Simulation summary

| crystal | case | functional | remark | result |
|---|---|---|---|---|
| NH/η2-CuAl(001) (Al/Cu-terminated, b < c < a setting) | cell cross-section 1.23 nm^2 | RPBE//rev-vdW-DF2 | not checked against measurements; the surface itself rearranges; lies above a mixture of thinner and denser layers in rev-vdW-DF2 | mean energy of formation per adsorbate from NH<sub>3</sub>(g) and H<sub>2</sub>(g) at 2.4 per nm² -0.02 eV; mean energy of formation per adsorbate from NH<sub>3</sub>(g) and H<sub>2</sub>(g) at 4.1 per nm² -0.14 eV; mean energy of formation per adsorbate from NH<sub>3</sub>(g) and H<sub>2</sub>(g) at 6.5 per nm² -0.23 eV |
| C5H4Me adsorbate layer on the (100) facet of Ir | cell cross-section 1.19 nm^2 | RPBE//rev-vdW-DF2 | not checked against measurements | mean energy of formation per adsorbate from CH<sub>4</sub>(g) and H<sub>2</sub>(g) at 0.8 per nm² 5.59 eV; mean energy of formation per adsorbate from CH<sub>4</sub>(g) and H<sub>2</sub>(g) at 1.7 per nm² 5.67 eV; mean energy of formation per adsorbate from CH<sub>4</sub>(g) and H<sub>2</sub>(g) at 2.5 per nm² 6.06 eV; mean energy of formation per adsorbate from CH<sub>4</sub>(g) and H<sub>2</sub>(g) at 3.4 per nm² 6.52 eV |
| an adlayer of CN on Al/Ru-terminated RuAl(110) | 1.01 nm² cell | optB88-vdW//rev-vdW-DF2 | not checked against measurements; lies above a mixture of thinner and denser layers in rev-vdW-DF2 | mean energy of formation per adspecies at a surface density of 8.9 nm⁻², relative to CH<sub>4</sub>(g), NH<sub>3</sub>(g) and H<sub>2</sub>(g) 2.18 eV |
| adlayer of Me-amd on Al/Cu-terminated θ-CuAl2(101) | 1.88 nm² cell, Me-amd: N,N'-dimethylacetamidinate | rev-vdW-DF2 | not checked against measurements; the surface itself rearranges; may be far too high, as forms that rebuild the surface were set aside | mean energy of formation per adspecies at a surface density of 4.8 nm⁻², relative to CH<sub>4</sub>(g), NH<sub>3</sub>(g) and H<sub>2</sub>(g) 4.20 eV |
| adsorbed carbon atoms on the Al-terminated D0₂₃-ZrAl<sub>3</sub>(110) surface | cell cross-section 1.47 nm^2 | optB88-vdW//rev-vdW-DF2 | not checked against measurements; the surface itself rearranges; lies above a mixture of thinner and denser layers in rev-vdW-DF2 | mean energy of formation per adsorbate from CH<sub>4</sub>(g) and H<sub>2</sub>(g) at 4.1 per nm² 2.01 eV; mean energy of formation per adsorbate from CH<sub>4</sub>(g) and H<sub>2</sub>(g) at 6.1 per nm² 1.82 eV |
| an adlayer of EtCp on Al-terminated NiAl(100) | 1.49 nm² cell | r2SCAN+rVV10//rev-vdW-DF2 | not checked against measurements | mean energy of formation per adsorbate from CH<sub>4</sub>(g) and H<sub>2</sub>(g) at 4.7 per nm² 6.91 eV |